Crystal & Case & Functional & Remark & Result \\
\hline
dissociation of adsorbed MoOF$_{4}$ into adsorbed MoOF$_{3}$ and F on Al-precovered Mo(110) (14.3 Al atoms per nm²) & simulation cell of 1.12 nm² in the surface plane & RPBE//rev-vdW-DF2 & an adsorbed state may be short-lived; it may split as it lands & transition-state energy relative to the adsorbed reactant 0.11 eV \\
the reaction Rh(EtCp)(chd)* → Rh(chd)* + (EtCp)* on Rh(211) precovered with 7.9 NH per nm² & 1.78 nm² cell, chd: 1,3-cyclohexadiene & r2SCAN+rVV10//rev-vdW-DF2 & the same calculation in rev-vdW-DF2 missed its lab check on clean surfaces' barriers; only an estimate, as no saddle converged; the slab's lower magnetic state isn't used & transition-state energy relative to the adsorbed reactant 1.40 eV; TS energy vs. gas-phase reactant 0.02 eV \\
reaction Ir(EtCp)(chd)* → Ir(EtCp)* + chd* on Ir(111) precovered with 7.4 O per nm² & 1.61 nm² cell, chd: 1,3-cyclohexadiene & r2SCAN+rVV10//rev-vdW-DF2 & the same calculation in rev-vdW-DF2 missed its lab check on clean surfaces' barriers; includes a transfer of charge that depends on the cell, and is probably overstated; an adsorbed state may be short-lived; DFT didn't follow the whole path & transition-state energy relative to the adsorbed reactant 1.16 eV \\
dissociation of adsorbed CH$_{3}$CH$_{2}$I into adsorbed CH$_{2}$CH$_{2}$I and H on C$_{2}$H$_{5}$-precovered Ru(0001) (4.9 C$_{2}$H$_{5}$ per nm²) & simulation cell of 1.02 nm² in the surface plane & RPBE//rev-vdW-DF2 & the layer has a lower arrangement that the search missed; the barrier may be too high, as the path starts above the reactants' lowest state; the search may have missed a lower arrangement of the layer; the reactant is unbound in this method, so this means little & transition-state energy relative to the adsorbed reactant 1.56 eV \\